BaCa₂Mg, thin (110)-oriented layer, thickness ≈ 12 Å, indices referred to the ordered cell, Li substituted for the outermost Ca by DFT (PBEsol) => mean NN distance 3.288 Å, thickness between the outermost atoms 9.154 Å, substituent–host NN distance in the slab 2.924 Å
IrPtB₄ (space group Pmm2, No. 25) by r2SCAN meta-GGA => density ρ 12.15 g/cm^3, mean NN distance 1.910 Å, average nearest-neighbor distance around Ir (CN = 8) 2.214 Å, average nearest-neighbor distance around Pt (CN = 8) 2.236 Å
Ag3AuS2 (space group Ibam), (010) surface, 19.0 Å film by DFT (PBEsol) => E_vac − E_CBM 4.21 eV
LiZnCl₃ (space group C2/m, No. 12), 2D sheet, 2L by rVV10 => ionisation energy 7.84 eV
SrCa₂Te₃ (space group Immm, No. 71), (010) slab, d_slab = 12.8 Å by r²SCAN+D3(BJ)-ATM => calculated minimum direct energy gap 2.160 eV
CdAlSbS (space group R3m, No. 160), (11-20) slab, d_slab = 6.4 Å by PBEsol+D3(BJ) => ionisation energy 5.27 eV
MgPd₂Ga (space group P4/mmm, No. 123), neutral gallium on the magnesium site, vs. pure elements, 32 atoms/cell by HSE06 hybrid DFT (remark: doubtful: it includes the strain energy of another functional's geometry) => energy of formation 0.29 eV
KHI₂ (space group I4/mcm, No. 140) by r2SCAN meta-GGA => elastic stiffness constant C33 13.70 GPa, elastic stiffness constant C44 4.05 GPa, Poisson's ratio (Hill) 0.269, polycrystalline longitudinal sound velocity 2.340 km s⁻¹, shear sound speed (polycrystalline) 1.315 km s⁻¹, θD^el 133.3 K
HfN (space group P63/mmc), (10-10) surface, 8.1 Å film by r²SCAN+D3(BJ) => calculated bandgap 0.00 eV [measured: bulk HfN (Fm-3m): band gap = 0 eV (a metal, no gap)]
LaAg₂Zn, thin (11-20)-oriented layer, film thickness ~11 Å, plane indexed on the ordered lattice by DFT-LDA => mean density of states in a window of roughly ±0.2 eV centred on EF 0.793 states/eV per atom
Mg₂Zn₃STe₄ (space group R3m, No. 160), (11-20) slab, d_slab = 6.4 Å by HSE06 hybrid DFT => E_vac − E_CBM 3.18 eV
Zr₂Mo₃Si₄ (space group P2₁/c, No. 14), neutral molybdenum-site vacancy (14-fold site), supercell of 36 atoms by DFT (PBEsol) => mean density of states in a window of roughly ±0.4 eV centred on EF 0.530 states/eV per atom